Simulation summary

At the PET-OMat-S+D3(BJ) (machine-learned potential) level, monoclinic ordered In0.5Ga0.5Se in Pm, #6 shows a lowest zone-center optical phonon frequency (negative if imaginary) of 17.54 cm⁻¹. At the MACE-MPA-0 (machine-learned potential) level, Sn2SiGe3 in P3m1 shows a lowest zone-center optical phonon frequency (negative if imaginary) of 42.86 cm⁻¹. At the SevenNet-l3i5+D3(BJ) (machine-learned potential) level, rhombohedral ordered In0.6Al0.4P0.4As0.6 in R3m, #160 shows a lowest zone-center optical phonon frequency (negative if imaginary) of 38.16 cm⁻¹. At the DFT-PBEsol level, rhombohedral ordered In0.8Ga0.2As0.8Sb0.2 in R3m, #160 shows a lowest zone-center optical phonon frequency (negative if imaginary) of 29.14 cm⁻¹. At the PET-MAD-S 1.6 (machine-learned potential) level, Ca4PAsI2 in C2/m shows a lowest zone-center optical phonon frequency (negative if imaginary) of 57.07 cm⁻¹. According to DFT-PBE, tetragonal ordered ZnS0.4Se0.4Te0.2 in I-4m2, #119 has a lowest zone-center optical phonon frequency (negative if imaginary) of 37.01 cm⁻¹. At the PET-MAD-S 1.6+D3(BJ) (machine-learned potential) level, rhombohedral InSbSeTe2 in R3m, #160 shows a lowest zone-center optical phonon frequency (negative if imaginary) of 36.70 cm⁻¹. According to PET-OMat-S (machine-learned potential), monoclinic TiIrSi2 in P2_1/m, #11 has a lowest zone-center optical phonon frequency (negative if imaginary) of 98.91 cm⁻¹. According to DFT (LDA), hexagonal ordered In0.5Ga0.5S0.5Se0.5 in P6_3mc, #186 has a lowest zone-center optical phonon frequency (negative if imaginary) of 19.96 cm⁻¹. At the DFT-PBEsol level, InAl2P2As in P3m1 shows a lowest zone-center optical phonon frequency (negative if imaginary) of 57.89 cm⁻¹. At the SevenNet-0 (machine-learned potential) level, trigonal Zr3CN2 in P-3m1, #164 shows a lowest zone-center optical phonon frequency (negative if imaginary) of 111.4 cm⁻¹. At the PET-OMat-S (machine-learned potential) level, CoCuGeSi in Pmc21 shows a lowest zone-center optical phonon frequency (negative if imaginary) of 113.2 cm⁻¹. According to PET-MAD-S 1.6+D3(BJ) (machine-learned potential), monoclinic ordered Mg0.5Zn0.5Br2 in P2/m, #10 has a lowest zone-center optical phonon frequency (negative if imaginary) of 70.57 cm⁻¹. At the DFT-r2SCAN level, tetragonal Pt2CuAl6 in I4/mmm, #139 shows a lowest zone-center optical phonon frequency (negative if imaginary) of 91.22 cm⁻¹. At the PET-OMAD-S (machine-learned potential) level, rhombohedral TaNbCN in R-3m, #166 shows a lowest zone-center optical phonon frequency (negative if imaginary) of 91.73 cm⁻¹. At the DFT-PBEsol level, tetragonal ordered Sc0.8In0.2N in I4/mmm, #139 shows a lowest zone-center optical phonon frequency (negative if imaginary) of 88.48 cm⁻¹.